Computed values

Compound & Space group & Case & Method & Result \\
\hline
spinel CdIn2O4 & Fd-3m & neutral O vacancy, 28-atom cell & DFT (PBE) & mean outward relaxation of the nearest neighbours around the defect -0.077 Å; maximum atomic displacement in the host lattice 0.354 Å \\
Ga2TeS & - & atomically thin sheet & PW91 & ionization energy 5.65 eV \\
IrCuAl4 & I422 & - & MACE-MPA-0 (machine-learned potential) & Voigt–Reuss–Hill shear modulus 55.51 GPa; modulus of elasticity (Hill average) 148.5 GPa; elastic stiffness constant C11 217.0 GPa; elastic stiffness constant C12 157.2 GPa; elastic stiffness constant C13 93.15 GPa; elastic stiffness constant C33 253.4 GPa \\
NbAs(100) slab & I41md, no. 109 & t_film = 3.4 Å & rev-vdW-DF2 & electron work function 5.03 eV \\